Computed values

- As1 Ca4 O3 Rb1 (space group P-6m2), +1.6% [0001] uniaxial strain, lateral dimensions fixed: DFT-PBE lowest optical phonon at the zone centre (negative if imaginary) -29.85 cm⁻¹, mean electronic relative permittivity 4.374, long-wavelength refractive index (mean over directions) 2.091
- Mn3 Rh3 Sn2 (space group P4mm): PET-OMat-S (machine-learned potential) energy of formation -0.14 eV/atom
- Pt1 S2 Se2 Ti1 (space group P3m1): PBE+D3(BJ) volume 20.0 Å³/atom
- Al2 Lu1 O6 Sc1 (space group P-3m1): DFT-r2SCAN energy of formation -3.54 eV/atom
- Li1 Mg1 (space group P-6m2), biaxially strained by -1.5% in the (10-10) plane: CHGNet 0.3.0 (machine-learned potential) energy relative to the unstrained cell 1.219 meV/atom, mean in-plane stress, positive in tension -0.661 GPa
- N11 Si6 Y3 (space group P4bm): MACE-MPA-0+D3(BJ) (machine-learned potential) volume 11.8 Å³/atom
- Al1 In1 N1 Sb1 (space group P3m1): DFT-PBEsol volume 21.4 Å³/atom
- Cu1 Fe1 (space group P-6m2): MACE-MPA-0 (machine-learned potential) volume 11.9 Å³/atom